Within HISS, a •N≡Ga3 dangling bond with an added F, near the interface of SiO₂ on polar-face GaN (1.1 Å into the GaN from interface 2, the N face, (000-1), of GaN against SiO2) (remark: one site in one model; a metastable level in HSE06; a lower structure may be missing; the passivant doesn't stay bonded at the defect; the defect moves or rebonds away from this site; the same calculation in HSE06 missed its lab check) is found to have a Fermi level position above the GaN VBM where the stable charge state changes between 0 and -1 of 2.64 eV and a Fermi level position above the GaN VBM where the stable charge state changes between -1 and -2 of 2.68 eV.
an N vacancy near the interface of Si3N4 on GaN(1-100) (3.5 Å into the amorphous Si3N4 from interface 2, at a site bonded to 3 Si) was studied in HISS (remark: one site in one model; one charge is only metastable; the same calculation in HSE06 missed its lab check), where its Fermi level position above the GaN VBM where the stable charge state changes between +1 and 0 equals 4.07 eV.